Simulation summary

## YPt5Al [P4/mmm]
r²SCAN results
Im ε_inter at ħω = 0.5 eV: 18
Im ε_inter at ħω = 0.75 eV: 26
Im ε_inter at ħω = 1 eV: 28
Im ε_inter at ħω = 1.25 eV: 25
Im ε_inter at ħω = 1.5 eV: 27
Im ε_inter at ħω = 2 eV: 22

## Cu5SnAs [P4/mmm]
r²SCAN results
Im ε_inter at ħω = 3 eV: 14
Im ε_inter at ħω = 5 eV: 7.3

## Ca2Au2Sn [P4/mbm]
r²SCAN results
Im ε_inter at ħω = 0.5 eV: 83
Im ε_inter at ħω = 0.75 eV: 53
Im ε_inter at ħω = 1 eV: 25
Im ε_inter at ħω = 1.25 eV: 16
Im ε_inter at ħω = 1.5 eV: 18
Im ε_inter at ħω = 2 eV: 16

## Mo5GeB2 [I4/mcm]
r²SCAN results
Im ε_inter at ħω = 3 eV: 14
Im ε_inter at ħω = 5 eV: 13

## HfMnRh2 [Fm-3m]
r²SCAN results
Im ε_inter at ħω = 0.5 eV: 51
Im ε_inter at ħω = 0.75 eV: 44
Im ε_inter at ħω = 1 eV: 33
Im ε_inter at ħω = 1.25 eV: 34
Im ε_inter at ħω = 1.5 eV: 26
Im ε_inter at ħω = 2 eV: 17

## Sc6Ni5Ge [Cmmm]
r²SCAN results
Im ε_inter at ħω = 0.5 eV: 72
Im ε_inter at ħω = 0.75 eV: 32
Im ε_inter at ħω = 1 eV: 15
Im ε_inter at ħω = 1.25 eV: 8.3
Im ε_inter at ħω = 1.5 eV: 5.8
Im ε_inter at ħω = 2 eV: 8.4

## Sr2Au3Ga [Fmmm]
r²SCAN results
Im ε_inter at ħω = 0.5 eV: 58
Im ε_inter at ħω = 0.75 eV: 27
Im ε_inter at ħω = 1 eV: 19
Im ε_inter at ħω = 1.25 eV: 12
Im ε_inter at ħω = 1.5 eV: 13
Im ε_inter at ħω = 2 eV: 13

## TiTaSe [P4/nmm]
r²SCAN+rVV10 results
Im ε_inter at ħω = 3 eV: 14
Im ε_inter at ħω = 5 eV: 10

## BaMgAs2 [Fmm2]
r²SCAN+rVV10 results
Im ε_inter at ħω = 0.5 eV: 10
Im ε_inter at ħω = 0.75 eV: 8.7
Im ε_inter at ħω = 1 eV: 7.9
Im ε_inter at ħω = 1.25 eV: 7.3
Im ε_inter at ħω = 1.5 eV: 7.0
Im ε_inter at ħω = 2 eV: 2.9

## Pd8Al2Sn [Immm]
r²SCAN results
Im ε_inter at ħω = 0.5 eV: 54
Im ε_inter at ħω = 0.75 eV: 37
Im ε_inter at ħω = 1 eV: 34
Im ε_inter at ħω = 1.25 eV: 32
Im ε_inter at ħω = 1.5 eV: 26
Im ε_inter at ħω = 2 eV: 21

## LaRh2Pd3 [Cmmm]
r²SCAN results
Im ε_inter at ħω = 0.5 eV: 78
Im ε_inter at ħω = 0.75 eV: 45
Im ε_inter at ħω = 1 eV: 35
Im ε_inter at ħω = 1.25 eV: 35
Im ε_inter at ħω = 1.5 eV: 30
Im ε_inter at ħω = 2 eV: 24

## CaY2Ir2 [P4/mbm]
r²SCAN results
Im ε_inter at ħω = 0.5 eV: 59
Im ε_inter at ħω = 0.75 eV: 49
Im ε_inter at ħω = 1 eV: 33
Im ε_inter at ħω = 1.25 eV: 28
Im ε_inter at ħω = 1.5 eV: 24
Im ε_inter at ħω = 2 eV: 19

## Pd8In2S [P4/mmm]
r²SCAN results
Im ε_inter at ħω = 3 eV: 9.9
Im ε_inter at ħω = 5 eV: 5.6

## Mg3Pd4Ga2 [P-3m1]
r²SCAN results
Im ε_inter at ħω = 3 eV: 7.7
Im ε_inter at ħω = 5 eV: 6.3

## CaHfPd6 [P4/mmm]
r²SCAN results
Im ε_inter at ħω = 0.5 eV: 35
Im ε_inter at ħω = 0.75 eV: 13
Im ε_inter at ħω = 1 eV: 17
Im ε_inter at ħω = 1.25 eV: 9.0
Im ε_inter at ħω = 1.5 eV: 8.8
Im ε_inter at ħω = 2 eV: 24

## URh6Pb [P4/mmm]
r²SCAN results
Im ε_inter at ħω = 0.5 eV: 50
Im ε_inter at ħω = 0.75 eV: 58
Im ε_inter at ħω = 1 eV: 57
Im ε_inter at ħω = 1.25 eV: 53
Im ε_inter at ħω = 1.5 eV: 39
Im ε_inter at ħω = 2 eV: 30

## Nd7Pt3 [P6_3mc]
r²SCAN results
Im ε_inter at ħω = 3 eV: 6.8
Im ε_inter at ħω = 5 eV: 7.1

## SrSc4Cu5 [P4/mmm]
r²SCAN results
Im ε_inter at ħω = 0.5 eV: 117
Im ε_inter at ħω = 0.75 eV: 34
Im ε_inter at ħω = 1 eV: 15
Im ε_inter at ħω = 1.25 eV: 8.6
Im ε_inter at ħω = 1.5 eV: 6.8
Im ε_inter at ħω = 2 eV: 7.9

## IrAu2Zn3 [Cmmm]
r²SCAN results
Im ε_inter at ħω = 0.5 eV: 68
Im ε_inter at ħω = 0.75 eV: 48
Im ε_inter at ħω = 1 eV: 30
Im ε_inter at ħω = 1.25 eV: 25
Im ε_inter at ħω = 1.5 eV: 22
Im ε_inter at ħω = 2 eV: 14

## VCoAs [F-43m]
r²SCAN results
Im ε_inter at ħω = 3 eV: 22
Im ε_inter at ħω = 5 eV: 7.2

## V3Mo3Ru [P21/m]
r²SCAN results
Im ε_inter at ħω = 3 eV: 27
Im ε_inter at ħω = 5 eV: 14

## ordered Ba0.5Ca0.5PtSn2 [Amm2]
r²SCAN results
Im ε_inter at ħω = 0.5 eV: 31
Im ε_inter at ħω = 0.75 eV: 31
Im ε_inter at ħω = 1 eV: 21
Im ε_inter at ħω = 1.25 eV: 15
Im ε_inter at ħω = 1.5 eV: 14
Im ε_inter at ħω = 2 eV: 14

## HfTi2Mo [Immm]
r²SCAN results
Im ε_inter at ħω = 0.5 eV: 76
Im ε_inter at ħω = 0.75 eV: 45
Im ε_inter at ħω = 1 eV: 40
Im ε_inter at ħω = 1.25 eV: 32
Im ε_inter at ħω = 1.5 eV: 24
Im ε_inter at ħω = 2 eV: 22

## YPd2ZnGa2 [P-3m1]
r²SCAN results
Im ε_inter at ħω = 0.5 eV: 67
Im ε_inter at ħω = 0.75 eV: 52
Im ε_inter at ħω = 1 eV: 30
Im ε_inter at ħω = 1.25 eV: 19
Im ε_inter at ħω = 1.5 eV: 19
Im ε_inter at ħω = 2 eV: 14